Computed values

According to LAK on r2SCAN geometries, an H atom (neighbours In at 1.82 Å (which has 5 O), In at 2.16 Å (4 O); nearest O at 2.61 and 2.81 Å) at an O vacancy holding one H (charge -1; as H on metal; the missing O was bonded to 2 In and 1 Ga; nearest metals In at 1.9 Å, In at 2.5 Å, Ga at 3.1 Å, Ga at 3.7 Å and Ga at 3.8 Å) in amorphous form of InGaZnO4 (remark: such values missed their lab check, which had only other elements; a learned potential made the glass; it may ionize in a larger cell; metals trap two of the electrons, and in HSE06 such forms are almost never as stable as charge +1) has a ²H quadrupolar coupling constant (C_Q) of 0.062 MHz and an asymmetry parameter η of the electric field gradient tensor of 0.14.